Calculated properties

[r2SCAN] orthorhombic Ga(NH3)H3 (space group Pmn2_1): Vzz(Ga) = 15.39 10²¹ V/m², EFG asymmetry parameter η at Ga = 0.28, ν_NQR(⁶⁹Ga) = 32.24 MHz, ⁶⁹Ga quadrupolar coupling constant CQ = 63.65 MHz
[r2SCAN] GaNH2 (space group P3m1): Vzz(Ga) = -5.63 10²¹ V/m², EFG asymmetry parameter η at Ga = 0.00, ν_NQR(⁶⁹Ga) = 11.65 MHz, ⁶⁹Ga quadrupolar coupling constant CQ = 23.29 MHz
[r²SCAN+rVV10] hexagonal TiAuGa (space group P6_3/mmc): Vzz(Ga) = 9.31 10²¹ V/m², EFG asymmetry parameter η at Ga = 0.01, ν_NQR(⁶⁹Ga) = 19.24 MHz, ⁶⁹Ga quadrupolar coupling constant CQ = 38.48 MHz